DFT results

- Ga5CrTi2(113) surface (P4/mmm): r²SCAN surface energy per unit area 1.2 J/m²
- La8Fe4Ti4SiAs3N12 (P4mm), (110) surface: r²SCAN surface energy per unit area 1.3 J/m²
- FeNaO2(100) surface (Fdd2): r²SCAN surface energy per unit area 0.8 J/m²
- nickeline (NiAs) (P63/mmc), (11-22) surface, no spin: r²SCAN surface energy per unit area 0.9 J/m²
- MnSb2O6(0001) surface (P-31m): r²SCAN surface energy per unit area 0.7 J/m²
- V4ZnS8(210) surface (F-43m): r²SCAN surface energy per unit area 0.6 J/m²
- α-PtNa2O3(11-3) surface: r²SCAN (remark: may be polar) surface energy per unit area 1.5 J/m²
- Ir2CoFe(112) surface (I-4m2): r²SCAN surface energy per unit area 2.2 J/m²
- Mn4Ga3Ge (P4/mmm), (421) surface: r²SCAN surface energy per unit area 1.2 J/m²
- Mn2CoSi (P4/nmm), (100) surface: r²SCAN surface energy per unit area 1.9 J/m²
- Ge2V3S6(01-12) surface (R-3): r²SCAN (remark: perhaps lowered by a distortion) surface energy per unit area 0.7 J/m²
- MoNaKO4(01-12) surface (P3m1): r²SCAN (remark: perhaps lowered by a distortion) surface energy per unit area 0.3 J/m²
- Ga2RuNi6Mn3Sc6(101) surface (C2/m): r²SCAN surface energy per unit area 1.9 J/m²
- W4Tc (R-3m), (11-20) surface: r²SCAN surface energy per unit area 3.3 J/m²
- Cr2GeC(0001) surface (P63/mmc), ISPIN = 1: GGA-PBEsol surface energy per unit area 2.1 J/m²
- Ni4MnMg(311) surface (F-43m): r²SCAN surface energy per unit area 1.9 J/m²
- Os4Cr3ScHg6Ba2O24(01-12) surface (R-3): r²SCAN+rVV10 (remark: may be polar) surface energy per unit area 1.3 J/m²
- Cu2TlAsS4(211) surface (I-42m): r²SCAN+rVV10 (remark: may be polar) surface energy per unit area 0.3 J/m²
- Al2MgSe4(0001) surface (R-3m): r²SCAN+rVV10 surface energy per unit area 0.1 J/m²
- Mn6Cr2Ti3Zr(10-13) surface (P3m1): r²SCAN surface energy per unit area 2.1 J/m²
- CuTaSi(001) surface (Pnma): r²SCAN surface energy per unit area 2.5 J/m²
- BiTl9Te6(310) surface (I4/m): r²SCAN+rVV10 surface energy per unit area 0.4 J/m²
- Ta6ReAu (Pm-3), (100) surface: r²SCAN surface energy per unit area 2.9 J/m²
- Re3La2O9(11-23) surface (P63/m): r²SCAN (remark: perhaps lowered by a distortion) surface energy per unit area 1.3 J/m²
- B6P(02-21) surface (R-3m): r²SCAN (remark: may be polar) surface energy per unit area 3.0 J/m²
- MgScZrN3 (P3m1), (11-20) surface: r²SCAN surface energy per unit area 2.8 J/m²
- Li15Mn4O13P7(11-7) surface (P2): r²SCAN (remark: perhaps lowered by a distortion) surface energy per unit area 0.8 J/m²
- BaMnO2 (Imma), (001) surface: r²SCAN surface energy per unit area 0.5 J/m²
- Mn2IF3(001) surface (C2): r²SCAN+U (remark: perhaps lowered by a distortion) surface energy per unit area 0.2 J/m²
- GeSe2S(10-10) surface (P3221): r²SCAN surface energy per unit area 0.2 J/m²
- Hf2ZnO5(310) surface (Cc): r²SCAN surface energy per unit area 1.3 J/m²
- LiFe4N4 (P21/m), (011) surface: r²SCAN surface energy per unit area 1.1 J/m²